First-principles data

trigonal KCdPuBr6 (space group #163); r²SCAN+rVV10; size of the spin moment per plutonium atom with spin-orbit interaction included: 4.64 μ_B; net spin magnetisation including spin-orbit coupling: 4.86 μB per formula unit
CdPuF5 (space group C2/c); r²SCAN+U; size of the spin moment per plutonium atom with spin-orbit interaction included: 4.20 μ_B; net spin magnetisation including spin-orbit coupling: 4.86 μB per formula unit
CsZnNpS3 (space group Cmcm); r²SCAN+rVV10; size of the spin moment per neptunium atom with spin-orbit interaction included: 3.50 μ_B; net spin magnetisation including spin-orbit coupling: 3.87 μB per formula unit
rhombohedral Ra3Mn2RuO9 (space group #160); r²SCAN+U; size of the spin moment per manganese atom with spin-orbit interaction included: 2.57 μ_B; size of the spin moment per ruthenium atom with spin-orbit interaction included: 1.06 μ_B
V4Ir5Ga (space group P4/mmm); r²SCAN; size of the spin moment per vanadium atom with spin-orbit interaction included: 0.70 μ_B
monoclinic Sr2CeUO6 (space group #14); r²SCAN+U; size of the spin moment per cerium atom with spin-orbit interaction included: 0.93 μ_B; size of the spin moment per uranium atom with spin-orbit interaction included: 0.84 μ_B
monoclinic Tl2PbNiO6 (space group #5); r²SCAN+U; size of the spin moment per nickel atom with spin-orbit interaction included: 1.66 μ_B
TlAgPuCl6 (space group P-31c); r²SCAN+rVV10; size of the spin moment per plutonium atom with spin-orbit interaction included: 3.70 μ_B
rhombohedral Cs4PtAs2 (space group #166); r²SCAN+rVV10; size of the spin moment per platinum atom with spin-orbit interaction included: 0.47 μ_B; size of the spin moment per arsenic atom with spin-orbit interaction included: 0.18 μ_B
monoclinic SrGa2UBr8 (space group #10); r²SCAN+U; size of the spin moment per uranium atom with spin-orbit interaction included: 1.86 μ_B; net spin magnetisation including spin-orbit coupling: 1.91 μB per formula unit
trigonal TaVBr6 (space group #162); r²SCAN+U+rVV10; size of the spin moment per tantalum atom with spin-orbit interaction included: 0.43 μ_B; size of the spin moment per vanadium atom with spin-orbit interaction included: 2.39 μ_B
monoclinic Al2PuBr8 (space group #15); r²SCAN+rVV10; size of the spin moment per plutonium atom with spin-orbit interaction included: 5.39 μ_B; net spin magnetisation including spin-orbit coupling: 5.87 μB per formula unit
TiMnCo2Ir2Al2 (space group P-4m2); r²SCAN; size of the spin moment per titanium atom with spin-orbit interaction included: 0.31 μ_B; size of the spin moment per manganese atom with spin-orbit interaction included: 3.38 μ_B; size of the spin moment per cobalt atom with spin-orbit interaction included: 1.24 μ_B; net spin magnetisation including spin-orbit coupling: 5.05 μB per formula unit
RbUSeS (space group R3m); r²SCAN+rVV10; size of the spin moment per uranium atom with spin-orbit interaction included: 2.43 μ_B; net spin magnetisation including spin-orbit coupling: 2.89 μB per formula unit
SrBiOsO6 (space group P-31c); r²SCAN; size of the spin moment per osmium atom with spin-orbit interaction included: 0.48 μ_B; net spin magnetisation including spin-orbit coupling: 0.91 μB per formula unit
orthorhombic KCuPu2S4 (space group #63); r²SCAN; size of the spin moment per plutonium atom with spin-orbit interaction included: 4.53 μ_B
monoclinic Ba2BiAmO6 (space group #12); r²SCAN; size of the spin moment per americium atom with spin-orbit interaction included: 3.98 μ_B
rhombohedral Li2NbI6 (space group #148); r²SCAN+rVV10; size of the spin moment per niobium atom with spin-orbit interaction included: 0.81 μ_B; net spin magnetisation including spin-orbit coupling: 1.01 μB per formula unit
orthorhombic VCrPt2 (space group #65); r²SCAN; size of the spin moment per vanadium atom with spin-orbit interaction included: 1.53 μ_B; size of the spin moment per chromium atom with spin-orbit interaction included: 2.93 μ_B
monoclinic ordered Sr0.5Ca0.5PuTe2 (space group #10); r²SCAN+rVV10; size of the spin moment per plutonium atom with spin-orbit interaction included: 5.19 μ_B
monoclinic vanadium triiodide (space group #15); r²SCAN+U+rVV10; size of the spin moment per vanadium atom with spin-orbit interaction included: 1.97 μ_B
TlCr2HfO8 (space group P2/c); r²SCAN+U; size of the spin moment per chromium atom with spin-orbit interaction included: 0.44 μ_B; net spin magnetisation including spin-orbit coupling: 1.00 μB per formula unit
HfFeSi (space group P-62m); r²SCAN; size of the spin moment per iron atom with spin-orbit interaction included: 2.05 μ_B
PtVO4 (space group I41md); r²SCAN; size of the spin moment per vanadium atom with spin-orbit interaction included: 0.84 μ_B